Simulation summary

| Crystal | Space group | Case | Method | Result |
|---|---|---|---|---|
| scheelite-type ScVO4 | I41/a | (001) surface, 5.3 Å film | HSE06 | EA 4.27 eV |
| EuHg3 | - | (0001) surface slab, about 8 Å thick, with La for the outermost Eu | r2SCAN | largest local magnetic moment (spin contribution) 6.996 Bohr magnetons |